DFT results

gaseous Zr(MeCp)2Me(OMe)⁺, doublet, cation of: methoxo(methyl)bis(methylcyclopentadienyl)zirconium
functional: ωB97X-D3(BJ)
MeCp-Zr-O angle: 110 degrees